Within r²SCAN, tetragonal Sc3Pd12Cu (P4/mmm, No. 123) is found to have a reflectance (450 nm) of 67 %, a reflectance (550 nm) of 57 %, a reflectance (633 nm) of 49 % and a reflectance (650 nm) of 48 %. Ba2LaCu6 (P6/mmm) was studied in r²SCAN, where its reflectance (450 nm) equals 49 %, its reflectance (550 nm) equals 46 %, its reflectance (633 nm) equals 55 % and its reflectance (650 nm) equals 57 %.